Computed values

| Compound | Symmetry | Theory | Calculated electronic band gap [eV] |
|---|---|---|---|
| Sr4ZnCdP2As2 | Pm, #6 | DFT-HSE06 | 0.99 |
| SrWO4 | P2/c, #13 | DD-RSH-CAM | 6.01 |